crystal & space group & case & method & remark & result & experimental value \\
\hline
monoclinic YLuH₂O₂S₂ & Pm, no. 6 & +2.4% biaxial strain in the (001) plane & PBEsol & - & electron effective mass 1.51 m_e & - \\
monoclinic W₃CrO₁₂ & Cm, no. 8 & at 5 GPa & r²SCAN & - & lattice constant a 10.50 Å; lattice constant b 10.54 Å; lattice constant c 3.845 Å; density 6.208 g/cm³; mean distance to the nearest neighbour 1.757 Å; shortest distance from O to its first shell of neighbours 1.597 Å & - \\
monoclinic YSc₂GaN₄ & Cm, no. 8 & - & SOGGA11 & - & volume 11.8 Å³/atom & - \\
tetragonal Ba₂SrHf₃O₉ & P4/mmm, no. 123 & - & SCAN & doubtful: it includes the strain energy of another functional's geometry & formation energy -3.76 eV/atom & - \\
tetragonal LaIrGa₅ & P4/mmm, no. 123 & - & PET-OMat-S (machine-learned potential) & - & volume 19.9 Å³/atom & - \\
monoclinic C₄H₁₀Cl₂N₆O₄Zn & P2₁/c, no. 14 & at 2 GPa & PBEsol & without LO-TO splitting & highest zone-center phonon 3396 cm-1 & - \\
monoclinic ordered GeTe₀.₅S₁.₅ & C2, no. 5 & -0.5% uniaxial strain along [010] & HSE06 & - & longest distance from Ge to its first shell of neighbours 2.239 Å & - \\
rhombohedral PbHfO₃ & R3c, no. 161 & - & HSE06+BSE & - & reflectance at 589 nm 18.71 %; refractive index at 589 nm 2.524 & - \\
rhombohedral In₂Ga₃AsSb₄ & R3m, no. 160 & - & r²SCAN+D3(BJ) & - & formation energy -0.23 eV/atom & - \\
orthorhombic Bi₂S₃ & Pccn, no. 56 & +0.8% biaxial strain in the (001) plane & r²SCAN & - & lattice constant a 5.664 Å; lattice constant b 15.88 Å; lattice constant c 6.609 Å; density 5.744 g/cm³; mean distance to the nearest neighbour 2.592 Å; shortest distance from Bi to its first shell of neighbours 2.577 Å & unstrained Bi2S3 (bismuthinite, Pnma): density 6.78 g/cm³ \\
WRu3CoSi5 & P4mm & - & r²SCAN & - & lattice constant a 2.911 Å; lattice constant c 14.51 Å; density 9.265 g/cm³; mean distance to the nearest neighbour 2.501 Å & - \\
triclinic Pb₄H₆Cl₁₀Si₄ & P-1, no. 2 & -2.4% uniaxial strain along [100] & r²SCAN+D3(BJ) & - & volume 25.2 Å³/atom & - \\